Calculated properties

| formula | space group | case | method | remark | surface energy [J/m2] |
|---|---|---|---|---|---|
| In3PAsSb (010) surface | Imm2 | 10.9 Å thick layer | PBEsol | - | 0.52 |
| rock-salt InN | Fm-3m | (001) surface, 9.3 Å film | PBE | doubtful: it includes the strain energy of another functional's geometry | 0.77 |
| Ga3PAs2 (100) surface | Pmn21 | 5.9 Å thick layer | PBEsol+D3(BJ) | doubtful: it includes the strain energy of another functional's geometry | 1.08 |
| L11 PtCu (10-10) surface | R-3m | 3.9 Å thick layer | PBEsol | - | 2.07 |
| Pb4SnS2Se3 (11-20) surface | R-3m | 6.5 Å thick layer | PBEsol | doubtful: it includes the strain energy of another functional's geometry | 0.63 |
| PbSnTe2 | P4/mmm | (110) surface, 19.4 Å film | PW91 | doubtful: it includes the strain energy of another functional's geometry | 0.02 |
| In2AlAs3 (100) surface | I-4m2 | 6.3 Å thick layer | PET-OMAD-S (machine-learned potential) | - | 0.62 |
| MgCdSe2 | R-3m | (11-20) surface, 5.9 Å film | SevenNet-0 (machine-learned potential) | - | 0.63 |
| In2AlP2As (100) surface | Imm2 | 6.2 Å thick layer | r2SCAN | doubtful: it includes the strain energy of another functional's geometry | 0.81 |
| WCoCuAl | P4mm | (110) surface, 7.9 Å film | r²SCAN+rVV10 | doubtful: it includes the strain energy of another functional's geometry | 2.44 |
| BaClBr (100) surface | P4/nmm | 12.3 Å thick layer | SCAN | doubtful: it includes the strain energy of another functional's geometry | 0.29 |
| Hf3SiO8 (100) surface | Cmmm | 9.9 Å thick layer | PBEsol | - | 1.32 |